- antiparallel WSe2/MoSe2 van der Waals bilayer with stacking sequence AbA/CbC (bottom layer first), sites lettered from the bottom, anions in capitals, strained to a common lattice, doped by two symmetric gates, carriers at 300 K, atoms held fixed, steps are vacuum above minus below, each extrapolated to the plane midway between the outermost atoms: DFT-LDA (remark: the same calculation in r2SCAN+rVV10 missed its lab check) electrostatic potential step at n_e = 3×10¹³ cm⁻² -121.5 mV